According to DD-RSH-CAM, Sb substituting for Ti in tetragonal perovskite BaTiO3 (remark: the perfect host is probably unstable at 0 K; this method missed its lab check on levels) has a zero-phonon energy for hole capture at a centre of charge 0 of 3.39 eV, a structural relaxation energy after a defect of charge 0 captures a hole of 1.05 eV, a ⟨ħω⟩ (h⁺ capture, initial q = 0) of 83 meV, a HR factor S, lower limit (h⁺ capture, charge state 0) of 12.7, a classical NMP hole-capture barrier (initial charge state 0) of 1.29 eV and a luminescence band maximum for radiative capture of a hole by the defect with charge 0 of 2.33 eV.
According to hybrid DFT (HSE06), B on Si's site in alpha-quartz SiO2 (P3221) (charge 0, spin 1/2, about C1 symmetry, nucleus: O with 1 Si at 1.66 Å, with the most spin) has a smallest-magnitude principal value of the ¹⁷O hyperfine tensor of 94.8 MHz, an intermediate-magnitude principal value of the ¹⁷O hyperfine tensor of 96.3 MHz, a ¹⁷O principal hyperfine coupling constant (largest in magnitude) of -309 MHz and a core-polarization contribution to the ¹⁷O isotropic hyperfine coupling constant of 113 MHz.
According to transition-state theory on rev-vdW-DF2//r²SCAN+rVV10, the reaction Ru(EtCp)2 → C14H17Ru* + H* (by C-H scission; Ru(EtCp)2 = bis(ethylcyclopentadienyl)ruthenium) at a full inhibitor layer of 3-hexyne (bound by hexyne → C6H9* + ½ H2; 3.4 per nm²), less one molecule per cell, on clean (0001) surface of cobalt (1.47 nm² supercell, gas pressure 10 Pa) (remark: not checked against measurements; assumes that the H is carried off; with estimated vibrations) has a common logarithm of the net per-site reaction rate in s⁻¹ at 150 °C, competition from other reactions ignored of -3.7, a common logarithm of the net per-site reaction rate in s⁻¹ at 250 °C, competition from other reactions ignored of -3.2 and a common logarithm of the net per-site reaction rate in s⁻¹ at 350 °C, competition from other reactions ignored of -2.9.
At the LDA on r²SCAN+rVV10 geometries level, a vacuum-separated HfO2 (010) slab containing 6 cation layers and constructed from the monoclinic structure (space group P21/c) (NH-for-O exchange at a coverage of 1 per 26 Å² on each surface) (remark: not checked against measurements; sensitive to the arrangement of H) shows an absolute vacuum-level difference between the two surfaces of 0.00 eV.
According to harmonic transition-state theory on r²SCAN+rVV10//rev-vdW-DF2, the reaction Rh(MeCp)(chd)* → Rh(cyclo[C(CH2)CHCHCHCH])(chd)* + H* on Rh(211) (chd: 1,3-cyclohexadiene) (remark: the same calculation in rev-vdW-DF2 missed its lab check on barriers; a bond is so stretched that an adsorbate may be little more than its pieces; the slab's lower magnetic state isn't used) has a common logarithm of the rate constant of the back reaction in s⁻¹ per site, at 300 °C and unit coverages of -6.5.
According to r²SCAN with half a core hole, an O atom (neighbours Ga at 1.88 Å (which has 4 O), Ga at 1.97 Å (5 O), Zn at 2.05 Å (4 O), Zn at 2.07 Å (4 O)) in InGaZnO4 with an amorphous structure (melt-quench model no. 4, without defects, 1 eV smearing, energy calibration from the experimental ZnO peak position) (remark: not checked against measurements; a learned potential made the glass) has a maximum cross-section σ_max of the 1st of 3 O K-edge absorption peaks of 1.58 Mb, an absolute height of the 2nd of 3 peaks in the oxygen K-edge absorption spectrum of 0.73 Mb and an O K-edge absorption cross section at the 3rd of 3 peaks of 0.54 Mb.
At the ωB97M-V/SMD//B3LYP-D4 with 12 explicit outer waters level, the aqueous equilibrium [AsO2(OH)2]⁻ + C3H4O4 ⇌ [As(C3H2O4)(OH)4]⁻ (ligand, in any protonation state: malonate) (remark: not checked against measurements, and ωB97M-V/SMD's mean absolute error on binding constants is 1.8 log units) shows a log K at 25 °C of -5.4 and a standard Gibbs free energy change for the reaction at 25 °C of 31.0 kJ/mol.
At the one-shot HSE06 on r²SCAN+rVV10 orbitals and geometries level, a freestanding ZrO2 membrane with (110) faces and 6 cation layers, derived from the tetragonal P42/nmc polymorph (indexed to lattice parameters 3.6, 3.6 and 5.2 Å, clean slab with relaxed in-plane lattice vectors, areas of the bulk-truncated slab) (remark: this method missed its lab check; the k-mesh can miss a band edge) shows an ionization energy from the bulk VBM averaged over both surfaces of 8.91 eV.